O interstitial near the amorphous La$_2$O$_3$/amorphous SiO$_2$ interface, amorphous La$_2$O$_3$ side of interface 1, depth 4.4 Å, bound to 2 La and 1 Si in the +2 charge state, 2 La and 1 Si in the -2 state
functional: TASK
remark: one site in one model; a metastable level in HSE06; includes a wider rearrangement of the stack; the defect moves or rebonds away from this site; not converged with the cell's size; its depth differs with its charge; the same calculation in HSE06 missed its lab check
(+2/+1) charge transition level above the a-La$_2$O$_3$ VBM: 1.27 eV